{"compound": "Li2TeO3", "space_group": "Cc, no. 9", "system": "+1% biaxial strain in the (100) plane", "method": "DFT-LDA", "electron effective mass m* [m_e]": 0.84}
{"compound": "RbCl", "space_group": "Pm-3m, no. 221", "system": "+0.5% biaxial strain in the (110) plane", "method": "PBEsol+SOC", "electron effective mass m* [m_e]": 0.36, "experiment": "unstrained RbCl (phase not stated): electron mass 1.03 m_e (polaron mass, at 5 K or lower, cyclotron resonance)"}
{"compound": "WTiAg2S6", "space_group": "R3, no. 146", "system": "on the lattice of Ag2HfWS6", "method": "rev-vdW-DF2", "electron effective mass m* [m_e]": 0.71}
{"compound": "Sc2BiAlO6", "space_group": "R3", "method": "DFT-LDA", "electron effective mass m* [m_e]": 0.76}
{"compound": "GaAlPSb", "space_group": "R3m", "method": "GGA-PBE", "electron effective mass m* [m_e]": 0.14}
{"compound": "Al2In4P5Sb", "space_group": "Pm, no. 6", "system": "-3% uniaxial strain along [001]", "method": "GGA-PBEsol", "electron effective mass m* [m_e]": 0.10}
{"compound": "Ga4Se3Te3", "space_group": "Pm", "method": "r2SCAN meta-GGA", "remark": "doubtful: the gap is so narrow that the bands may be inverted", "electron effective mass m* [m_e]": 0.25}
{"compound": "Li2BiSbO6", "space_group": "R3", "method": "GGA-PBEsol", "electron effective mass m* [m_e]": 0.45}
{"compound": "AgLiP2S6", "space_group": "C2, no. 5", "method": "GGA-PBEsol", "electron effective mass m* [m_e]": 1.67}
{"compound": "ZnCd2MgS4", "space_group": "P3m1, no. 156", "system": "+2% uniaxial strain along [1-100]", "method": "BLYP", "electron effective mass m* [m_e]": 0.18}
{"compound": "InGaAl2N4", "space_group": "P-42m", "method": "DFT-LDA", "electron effective mass m* [m_e]": 0.22}
{"compound": "Ga4TeSe3", "space_group": "P3m1, no. 156", "system": "-1.2% uniaxial strain along [11-20]", "method": "PBE+rVV10L", "electron effective mass m* [m_e]": 0.09}